Calculated properties

Crystal	Symmetry	Theory	Result
Sn4SbTeSe2	P2/m, monoclinic	r2SCAN+rVV10	elastic stiffness C46 15.0 GPa
Ca3Rh7Ga2	R-3m, rhombohedral	r²SCAN	hyperbolic spectral bandwidth Δ(ħω) 0.00 eV; average interband ε₂ between 800 and 2500 nm 62